Simulation summary

## cubic boron nitride, Zn interstitial migration, path: the lowest for long-range travel, charge 0
DD-r2SCAN results
remark: not checked against measurements
migration energy: 4.14 eV
ΔVm (> 0 if the migration barrier rises under compression): -1.8 Å3
strain derivative of the migration barrier for biaxial strain in the (001) plane (tensile positive), minimum over orientations: -2 meV/%
highest slope of migration energy vs. tensile biaxial strain in the (001) plane among hop orientations: 116 meV/%
(∂Em/∂ε)_min over orientations, uniaxial stress along [110], tension positive: -134 meV/%
largest (most positive) strain coefficient of the migration energy among orientations, under uniaxial tension along [110]: 237 meV/%

## NH₂/NH₃-terminated GaN(0001) (3:1 ratio, one ligand on every top Ga), etch step *Ga + *NH2 + HI(g) → *Ga-I + NH3(g) (HI turning NH2 into NH3), surface area of 1.05 nm² per cell
r2SCAN+rVV10 results
remark: not checked against measurements; a higher saddle may lie on the way; the polar slab has an unscreened field; the saddle covers only a later part of the step; the saddle may be that of another motion
activation energy referenced to the starting configuration of the path: 1.10 eV
TS energy relative to separated reactants: -0.07 eV

## gallium arsenide, Sb interstitial migration, path: the lowest for long-range travel, charge +1
DFT-HSE06 results
remark: a rival form or path lies close; the same calculation in r2SCAN missed its lab check
lowest principal component of the activation elastic dipole tensor, transition state minus the orientation average of the ground state (positive if the crystal expands): -7.1 eV
middle principal value of the elastic dipole difference between the transition state and the orientational average of the ground state, positive for expansion: -1.2 eV
max. principal value of the migration dipole tensor, transition state minus orientational average of the ground state (> 0 for expansion): 3.7 eV

## fifth intermediate in the aqueous cleavage of the Si-H bond of SiH(NH2)2-H (a cluster model of hydrogen-rich nitride or polysilazane) by water, 3 further explicit waters, in pure water, associative path; at this point: with the bond broken and a new group on the center
ωB97M-V/SMD//B3LYP-D4 results
charge of the central Si in Knizia's intrinsic atomic orbital scheme: 1.59 e
partial charge on the leaving hydrogen from intrinsic atomic orbital analysis: -0.55 e

## pyridine adsorbed on fluorinated rutile GeO2(110), with 5.6 terminal F and 5.6 bridging F per nm², molecular adsorption, coverage 0.93 nm⁻²
r2SCAN+rVV10 results
remark: the gap nearly closes, so it's sensitive to the cell and method
energy cost of deforming the surface to its adsorbed geometry: 0.01 eV
deformation energy of the adsorbate: 0.01 eV
adsorbate-surface interaction energy E_int at the adsorbed geometry: -0.57 eV
nonlocal dispersion contribution to the adsorption energy: -0.33 eV

## cubic scandium oxide (Ia3̄), Mg(Sc) defect, on Sc bonded to 6 O at 2.12 Å on average, magnetization 2 μB per cell at charge +1 and 1 μB per cell at charge 0
DFT-r2SCAN results
remark: the same atoms are lower as another defect; one charge would lose its carrier to a band; such energies were too low in their lab check
vertical emission energy for radiative capture of an electron by the defect in charge state +1: 3.82 eV
optical ionization energy (vertical) for hole detrapping from charge +1: 0.62 eV

## HfF₄(1̄11) slab, reaction Hf* + 4 F* + CH4(g) → Hf vacancy + HfF3(CH3)(g) + HF(g) at a top Hf atom (originally bonded to 6 F), surface area of 1.78 nm² per cell
r2SCAN+rVV10 results
remark: this method missed its lab check on which materials etch
overall ΔE per removed atom: 5.24 eV

## free-standing (112) slab of tetragonal (P42/nmc) Hf₀.₅Zr₀.₅O₂ with 8 cation layers, indexing cell 3.6 × 3.6 × 5.2 Å, alternate-plane Hf/Zr order, substitution per face: 1 × (2 F for one O) per 37 Å²
HSE06 on r2SCAN+rVV10 geometries results
remark: this method missed its lab check; it may have no barrier to the lower form; only metastable; the k-mesh can miss a band edge
ionization energy from the bulk VBM at the surface with the higher vacuum level: 9.91 eV
IP (bulk VBM, lower-vacuum-level side): 9.66 eV

## bare iridium (111) substrate, band of the antisymmetric N-C stretch of CH3 bonded to N (mixed with the rock of CH3 bonded to N; the 2nd highest in wavenumber of 3 such; one mode per cell) at the reacting site after the step Ti(NMe2)4 → Ti(NMe2)3* + NMe2*, in-plane cell area of 1.0 nm²
DFT-PBEsol results
remark: such values missed their lab check in r2SCAN+rVV10; the product may have lower forms
harmonic wavenumber: 1123 1/cm

## HfO₂(1̄11) (monoclinic, clean surface), Cl atom (bonded to Hf of the surface) of the adsorbed product of the step TiCl3* → TiCl2* + Cl* (earlier: TiCl4 dissociates at its bond to Cl), adsorbate coverage of 0.76 per nm²
r2SCAN+rVV10 results
remark: the product may have lower forms
Cl(adsorbate)-Hf(surface) bond distance: 2.50 Å
height h above the top non-H atom of the adsorbate-free slab: 0.9 Å

## amorphous In-Ga-Zn oxide (In:Ga:Zn = 5:1:6), O atom (bonded to 4 Zn at 1.91 to 2.00 Å), defect-free, quenched sample 7
DFT-r2SCAN results
remark: such values missed their lab check; a learned potential made the glass
¹⁷O quadrupole coupling C_Q (eQV_zz/h): -2.07 MHz
quadrupole asymmetry parameter η: 0.18

## SiO₂/GaN system (polar GaN orientations), Ga atom (bonded to 3 N at 1.97 to 2.00 Å and 1 Ga at 2.66 Å; 1.8 Å from the defect's centre; 3.6 Å into the GaN from the interface at the Ga face (0001) of GaN) at an N vacancy (charge -1; 3.9 Å into the GaN from the interface at the Ga face (0001) of GaN) in a stack
HSE06 ΔSCF results
remark: atoms' shifts narrowly missed their lab check; one small model of the interface
Ga 2p core-level shift relative to the same atom in the defect-free structure: -0.77 eV

## decomposition of Si₂H₆* to SiH₃SiH₂* + H* over silicon-terminated Mo₃Si(110) with preadsorbed bromine (7.4 atoms/nm²), in-plane cell area 1.35 nm²
RPBE//rev-vdW-DF2 results
remark: the layer rearranges into a higher form than its reference, and a lower one may exist; an adsorbed state may be short-lived
transition-state energy relative to the separately adsorbed products: 0.73 eV

## amorphous In-Ga mixed oxide with a molar In-to-Ga ratio of 1:5, 21 non-hydroxyl O atoms (those within 4 Å of the defect) at an O vacancy holding two H (charge +2; as one H on metal and a hydroxyl; the missing O was bonded to 3 Ga; nearest metals Ga at 1.8 Å, Ga at 2.1 Å, Ga at 2.1 Å, Ga at 3.1 Å and Ga at 3.6 Å)
DFT-r2SCAN results
remark: not checked against measurements; a learned potential made the glass; without the cell's charged background, about 0.2 eV higher per unit of positive charge
average initial-state O 1s core-level binding energy shift relative to the same atoms in the defect-free structure: 0.24 eV

## ordered ZnSe₀.₂₅S₀.₇₅ (P4̄3m), I(Se) defect, ordered alloy, at the chemical-potential limit that minimizes the defect formation energy, μ_I = -1.06 eV and μ_Se = -1.7 eV referenced to the elements
r2SCAN with HSE06 band edges + a hydrogenic model with r2SCAN's band mass results
remark: not checked against measurements
formation energy E_f of the defect with charge 0 for a Fermi level at the top of the valence band: 1.94 eV

## beta-silicon nitride (P6₃/m), Cd(Si) defect, charge 0, spin 1, about Cs symmetry, nucleus: Cd with 4 N at 2.03 to 2.13 Å, part of the defect, 2.1 Å from the atom with the most spin
DD-PBE0 on HSE06 geometries results
remark: the isotropic part lacks core polarization
¹¹¹Cd isotropic hyperfine coupling constant: 128 MHz
anisotropic ¹¹¹Cd hyperfine coupling constant b (A∥ = a + 2b): -7.15 MHz